Formula & Space group & Method & Density of states at the Fermi level [per eV per atom] \\
\hline
CaTi2S4 & P-1, No. 2 & r²SCAN & 0.20 \\
Ag5ScSe4 & C2/m, No. 12 & r²SCAN & 0.043 \\
Ba2PdSn6 & P-3m1, No. 164 & r²SCAN & 0.36 \\
Ru4Ga3Al & Pmmm & r²SCAN & 0.83 \\
ScZr6In & P4/mmm, No. 123 & r²SCAN & 1.05 \\
CaHf2Pt2 & I4/mmm, No. 139 & r²SCAN & 0.37 \\
Sr2Mn3As2O2 & I4/mmm & r²SCAN & 0.27 \\
Hf2Ti3P2 & C2/m, No. 12 & r²SCAN & 0.65 \\
CaAlGe & P-6m2, No. 187 & r²SCAN & 0.24 \\
Ta3V8Au & P3m1 & r²SCAN & 0.90 \\
Ba5Eu & Cmmm & r²SCAN & 0.79 \\
Mg5In & Cm, No. 8 & r²SCAN & 0.36 \\